Calculated properties

rhombohedral Cs1 F6 Re1 (R-3, no. 148), (11-20) surface, film thickness 12.1 Å
functional: GGA-PBEsol
magnetic moment: 0.25 Bohr magnetons per atom

tetragonal Co2 Ni1 (I4₁/amd, no. 141), (0 0 1) surface, film thickness 5.2 Å
functional: BEEF-vdW
remark: doubtful
magnetic moment: 1.44 Bohr magnetons per atom